Computed values

We ran r²SCAN+rVV10 on Y$_{6}$As$_{2}$Te$_{3}$S [No. 12] and found that its elastic stiffness constant C$_{11}$ is 172 GPa, its elastic stiffness constant C$_{12}$ is 23.5 GPa, its elastic stiffness constant C$_{13}$ is 33.3 GPa, its elastic stiffness constant C$_{22}$ is 138 GPa, its elastic stiffness constant C$_{23}$ is 67.8 GPa and its elastic stiffness constant C$_{33}$ is 129 GPa.
We ran r²SCAN+U on the aluminum titanium oxide AlTi$_{2}$O$_{5}$ [No. 63] and found that its elastic stiffness constant C$_{11}$ is 382 GPa, its elastic stiffness constant C$_{12}$ is 168 GPa, its elastic stiffness constant C$_{13}$ is 128 GPa, its elastic stiffness constant C$_{22}$ is 343 GPa, its elastic stiffness constant C$_{23}$ is 117 GPa and its elastic stiffness constant C$_{33}$ is 285 GPa.
When Al$_{3}$BC$_{3}$ [No. 194] is calculated with r2SCAN, the elastic stiffness constant C$_{11}$ is 309 GPa, the elastic stiffness constant C$_{12}$ is 112 GPa, the elastic stiffness constant C$_{13}$ is 61.9 GPa, the elastic stiffness constant C$_{33}$ is 344 GPa and the elastic stiffness constant C$_{44}$ is 25.0 GPa.
When the Ag-Al compound Ag$_{6}$Al$_{5}$ [No. 8] is calculated with r2SCAN, the elastic stiffness constant C$_{46}$ is -4.5 GPa.
When Ba3SrAu [Cm] is calculated with r2SCAN, the elastic stiffness constant C$_{44}$ is 8.1 GPa, the elastic stiffness constant C$_{55}$ is 5.8 GPa, the elastic stiffness constant C$_{66}$ is 4.8 GPa, the elastic stiffness constant C$_{15}$ is -1.3 GPa, the elastic stiffness constant C$_{25}$ is -0.3 GPa and the elastic stiffness constant C$_{35}$ is 1.0 GPa.
We ran r²SCAN+rVV10 on NbS$_{2}$Br$_{2}$ [No. 12] and found that its elastic stiffness constant C$_{46}$ is -0.3 GPa.
We ran r2SCAN on the lithium osmium oxide Li$_{5}$OsO$_{6}$ [No. 12] and found that its elastic stiffness constant C$_{46}$ is -9.5 GPa.
When Y2NiGa [P21/m] is calculated with r2SCAN, the elastic stiffness constant C$_{44}$ is 38.9 GPa, the elastic stiffness constant C$_{55}$ is 23.1 GPa, the elastic stiffness constant C$_{66}$ is 50.1 GPa, the elastic stiffness constant C$_{15}$ is 2.0 GPa, the elastic stiffness constant C$_{25}$ is 2.9 GPa and the elastic stiffness constant C$_{35}$ is 5.9 GPa.
When the Au-Ti-Al compound Au$_{2}$TiAl [No. 225] is calculated with r2SCAN, the elastic stiffness constant C$_{11}$ is 163 GPa, the elastic stiffness constant C$_{12}$ is 153 GPa and the elastic stiffness constant C$_{44}$ is 64.0 GPa.
We ran r²SCAN+rVV10 on ReTe$_{2}$Cl$_{12}$ [No. 2] and found that its elastic stiffness constant C$_{11}$ is 27.6 GPa, its elastic stiffness constant C$_{12}$ is 8.1 GPa, its elastic stiffness constant C$_{13}$ is 8.9 GPa, its elastic stiffness constant C$_{22}$ is 25.4 GPa, its elastic stiffness constant C$_{23}$ is 11.2 GPa and its elastic stiffness constant C$_{33}$ is 25.0 GPa.
We ran r²SCAN+rVV10 on CaAg2Bi2 [Cmcm] and found that its elastic stiffness constant C$_{11}$ is 82.3 GPa, its elastic stiffness constant C$_{12}$ is 34.6 GPa, its elastic stiffness constant C$_{13}$ is 40.0 GPa, its elastic stiffness constant C$_{22}$ is 58.7 GPa, its elastic stiffness constant C$_{23}$ is 39.5 GPa and its elastic stiffness constant C$_{33}$ is 81.2 GPa.
We ran r2SCAN on the calcium bismuth tantalum oxide CaBi$_{2}$Ta$_{2}$O$_{9}$ [No. 36] and found that its elastic stiffness constant C$_{11}$ is 139 GPa, its elastic stiffness constant C$_{12}$ is 48.3 GPa, its elastic stiffness constant C$_{13}$ is 24.5 GPa, its elastic stiffness constant C$_{22}$ is 208 GPa, its elastic stiffness constant C$_{23}$ is 41.2 GPa and its elastic stiffness constant C$_{33}$ is 187 GPa.